1. LiAlC2O6 (R-3): PET-OMat-S (machine-learned potential) (remark: without LO-TO splitting) ω_max(Γ) 1412 cm^-1
2. Fr2MnI2Cl4 (#139), -0.5% isotropic strain within the (001) plane: DFT-r2SCAN (remark: without LO-TO splitting) ω_max(Γ) 341 cm^-1
3. LiIn2NbO6 (#146): SevenNet-0+D3(BJ) (machine-learned potential) (remark: without LO-TO splitting) ω_max(Γ) 690 cm^-1
4. TaNb4Mo (Cmmm): PET-OMAD-S (machine-learned potential) (remark: without LO-TO splitting) ω_max(Γ) 223 cm^-1
5. Mg2HgN2 (#12): DFT-PBEsol (remark: without LO-TO splitting) ω_max(Γ) 665 cm^-1
6. Zn2SnGeP4 (I-4), +3.6% shear strain between [100] and [001]: DFT-r2SCAN (remark: without LO-TO splitting) ω_max(Γ) 375 cm^-1
7. MgScCuSn (#216): PET-OMAD-S (machine-learned potential) (remark: without LO-TO splitting) ω_max(Γ) 230 cm^-1
8. GeClF (#62): r2SCAN+rVV10 (remark: without LO-TO splitting) ω_max(Γ) 355 cm^-1